Bi1 Cd1 K3 Mg1 O6 [C2, #5], in the unit cell of K3MgCoBiO6 | GGA-PBEsol (remark: without LO-TO splitting) | highest-frequency Γ mode without LO–TO splitting: 541 cm-1
C5 Ta2 Ti2 W1 [P3m1, #156] | PET-OMat-S (machine-learned potential) (remark: without LO-TO splitting) | highest-frequency Γ mode without LO–TO splitting: 695 cm-1
Pb3 Te4 Zn1 [R3m, #160] | SevenNet-0 (machine-learned potential) (remark: doubtful: it relaxed to a cell whose proportions differ from the given one's by over 8%; without LO-TO splitting) | highest-frequency Γ mode without LO–TO splitting: 146 cm-1
Al1 Pt3 [Pm-3m, #221], (001) in-plane biaxial strain of -3.6% | HSE06 (remark: without LO-TO splitting) | highest-frequency Γ mode without LO–TO splitting: 248 cm-1
Ge1 Si4 Sn3 [P2, #3], +2.4% strain along [001], no Poisson relaxation | GFN1-xTB (tight binding) (remark: without LO-TO splitting) | highest-frequency Γ mode without LO–TO splitting: 435 cm-1
TiAgCu4 [F-43m], +4.5% shear strain between [001] and [110] | GGA-PBEsol (remark: without LO-TO splitting) | highest-frequency Γ mode without LO–TO splitting: 371 cm-1
Ni1 Y1 Zn4 [R3m, #160], in the unit cell of YPdZn4 | SevenNet-l3i5 (machine-learned potential) (remark: without LO-TO splitting) | highest-frequency Γ mode without LO–TO splitting: 233 cm-1
Cd1 Cu2 Ge1 Se2 Te2 [C2, #5] | r²SCAN (remark: without LO-TO splitting) | highest-frequency Γ mode without LO–TO splitting: 245 cm-1